Calculated properties

r2SCAN gives Au₃SnSr₄ in Pmm2 a density of electronic states g(E) within roughly 0.2 eV on either side of the Fermi level of 0.647 states/eV per atom.

PBEsol gives Mo₂N₅W₃ in Cm (+0.5% (001) biaxial strain) a density of electronic states g(E) within roughly 0.2 eV on either side of the Fermi level of 0.516 states/eV per atom, an energy difference ΔE with respect to the unstrained lattice of 0.942 meV/atom and a mean biaxial stress (tension positive) of 3.324 GPa.

rSCAN gives CGaMo₂ MAX phase a density of electronic states g(E) within roughly 0.2 eV on either side of the Fermi level of 0.550 states/eV per atom.

LDA gives AlIrRhTi in I4̄m2 a density of electronic states g(E) within roughly 0.2 eV on either side of the Fermi level of 0.293 states/eV per atom and a ⟨v_F⟩ of 5.809 10⁵ m/s.

PBEsol predicts that PdZn4 in Immm (on the lattice of PdCu4) has a density of electronic states g(E) within roughly 0.2 eV on either side of the Fermi level of 0.256 states/eV per atom, a Hill-averaged shear modulus G_H of 58.13 GPa, a polycrystalline Young's modulus (Hill) of 160.9 GPa, a polycrystalline Poisson's ratio ν (Hill average) of 0.384, an isotropic aggregate V_P of 5.518 km s⁻¹ and a transverse wave speed c_T in a polycrystalline solid of 2.393 km s⁻¹.

v2-sregTM predicts that PdSi₂Zr₂ in Immm (at p = 6 GPa) has a density of electronic states g(E) within roughly 0.2 eV on either side of the Fermi level of 0.592 states/eV per atom.

AM05 gives Co₄GaPt₄ in I4/mmm a density of electronic states g(E) within roughly 0.2 eV on either side of the Fermi level of 0.942 states/eV per atom, a spin polarization near the Fermi level of -63.43 % and a largest atomic spin magnetic moment of 1.735 μB.

LDA predicts that NbS in P-6m2 (+2% biaxial strain in the (10-10) plane) has a density of electronic states g(E) within roughly 0.2 eV on either side of the Fermi level of 0.657 states/eV per atom and a ⟨v_F⟩ of 5.512 10⁵ m/s.

HSE06 predicts that Lu₂MgS₃ in P3̄m1 has a density of electronic states g(E) within roughly 0.2 eV on either side of the Fermi level of 0.209 states/eV per atom.

LDA predicts that Ag₂CdPbS₃Te in Cm has a density of electronic states g(E) within roughly 0.2 eV on either side of the Fermi level of 0.268 states/eV per atom.

BEEF-vdW gives Au₅Hf₃ in P4/mmm (in the unit cell of Ti₃Au₅) a density of electronic states g(E) within roughly 0.2 eV on either side of the Fermi level of 0.557 states/eV per atom.

vdW-DF-cx predicts that AuIn₃Rh₄ in P4/mmm has a density of electronic states g(E) within roughly 0.2 eV on either side of the Fermi level of 0.554 states/eV per atom.

rSCAN gives NaCl-type mercuric selenide (at p = 3 GPa) a density of electronic states g(E) within roughly 0.2 eV on either side of the Fermi level of 0.461 states/eV per atom and a ⟨v_F⟩ of 6.241 10⁵ m/s.

HISS gives CFe₂SnW in P4/mmm (+2% biaxial strain in (001), no Poisson relaxation) a density of electronic states g(E) within roughly 0.2 eV on either side of the Fermi level of 0.241 states/eV per atom, a spin polarization near the Fermi level of -67.55 % and a largest atomic spin magnetic moment of 2.637 μB.

PBEsol predicts that BaBiF₆ in R3̄m (at p = 2 GPa) has a density of electronic states g(E) within roughly 0.2 eV on either side of the Fermi level of 0.415 states/eV per atom.

LDA predicts that Cu2Al in Immm has a density of electronic states g(E) within roughly 0.2 eV on either side of the Fermi level of 0.242 states/eV per atom and a ⟨v_F⟩ of 10.33 10⁵ m/s.